According to rev-vdW-DF2//r2SCAN+rVV10, a full inhibitor layer of thiophene (bound by thiophene → C4H4S*) on bare W(110) (1.48 nm² cell, 2.7 molecules per nm²) (remark: r2SCAN+rVV10 missed its lab check on layers' densities and losses) has a mean reaction energy per molecule of -3.84 eV and a reaction energy of putting back the most weakly held molecule of -3.08 eV.